| Compound | Space group | System | Theory | Lattice volume expansion due to a single gallium interstitial [Å3] | net cell magnetic moment change ΔM for one added Ga atom [Bohr magnetons] |
|---|---|---|---|---|---|
| Al1 Ni6 Ta1 | P63/mmc | Ga(i) defect | r²SCAN | 22.2 | 0.00 |